Compound & Symmetry & Functional & Result \\
\hline
orthorhombic CeIn$_{2}$O$_{8}$W & Cmmm & r2SCAN & hole effective mass along a 0.42 m_0; effective mass of holes in the c direction 3.9 m_0; hole eff. mass (b direction) 24 m_0 \\
tetragonal Cs$_{2}$H$_{5}$HgRb & I4/mcm & r2SCAN & Cs 5p orbital occupancy per atom 6.0; band center ε_5p − E$_{VBM}$ of occupied Cs states -8.37 eV; Rb 4p orbital occupancy per atom 6.0; band center ε_4p − E$_{VBM}$ of occupied Rb states -11.31 eV; Hg 5d orbital occupancy per atom 9.9; band center ε_5d − E$_{VBM}$ of occupied Hg states -6.41 eV \\
MgRh2PdB & P4/mmm & r2SCAN & Rh 4d orbital occupancy per atom 8.4; Rh 4d-band center vs. E$_{F}$ (occupied states) -2.22 eV; Pd 4d orbital occupancy per atom 9.2; Pd 4d-band center vs. E$_{F}$ (occupied states) -3.31 eV; B 2p orbital occupancy per atom 2.4; B 2p-band center vs. E$_{F}$ (occupied states) -4.37 eV \\
monoclinic Cu$_{4}$Hf$_{2}$Ni$_{3}$ & C2/m & r2SCAN & density of states at the Fermi level with spin-orbit coupling 0.36 per eV per atom; atomisation energy per atom including spin-orbit effects 4.91 eV atom⁻¹ \\
Ta2VMn3 & P4/mmm & r2SCAN & avg. Bader vol. (Ta) 14.2 Å3; avg. Bader vol. (V) 10.4 Å3; avg. Bader vol. (Mn) 13.7 Å3 \\
triclinic C$_{22}$H$_{34}$Co$_{2}$N$_{2}$O$_{20}$ & P-1 & r2SCAN+rVV10 & computed band gap E$_{g}$ 1.7 eV \\
rhombohedral Ag$_{2}$Cl$_{6}$Na$_{3}$ & R-3m & r2SCAN+rVV10 & V/N 22 Å^3/atom \\
monoclinic AlCuGa$_{2}$ & P2$_{1}$/m & r2SCAN & heat of formation 0.0 eV atom⁻¹ \\
orthorhombic B$_{2}$GeRh$_{5}$ & Immm & r2SCAN & absolute value of eQV_zz/h at the boron nucleus 0.164 MHz; highest B NQR frequency 0.083 MHz \\
tetragonal Ge$_{2}$Ho$_{2}$O$_{7}$ & - & r2SCAN shifted to the HSE06 gap & refractive index extrapolated to infinite wavelength 1.82; electronic contribution to the dielectric constant 3.30; optical constant n at 589 nm 1.84; long-wavelength birefringence 0.019; birefringence (λ = 589 nm) 0.020; Abbe value 53 \\
rhombohedral N$_{4}$PtSr$_{8}$ & R-3m & HSE06 & computed band gap E$_{g}$ 0.0 eV \\
tetragonal ScSiSm & I4/mmm & r2SCAN & net magnetic moment excluding 4f moments 0.96 μB per formula unit; magnetic polarization J with 4f moments omitted 0.16 T; percent spin polarization at the Fermi level excluding 4f moments 42 \\